Calculations on Mo2N (molybdenum nitride) (R-3m, No. 166) with r2SCAN meta-GGA yield a mean net atomic charge of Mo from Bader analysis of 0.73 e and a mean net atomic charge of N from Bader analysis of -1.45 e.